First-principles data

formula; symmetry; case; method; remark; density of states within about 0.4 eV of the Fermi level [states/eV per atom]
Hf3WGe3Si5; P2; -; DFT-PBEsol; -; 0.281
tantalum nitride (Ta5N6); P6_3/mcm; -0.8% uniaxial strain parallel to [11-20]; DFT-PBE; doubtful; 0.278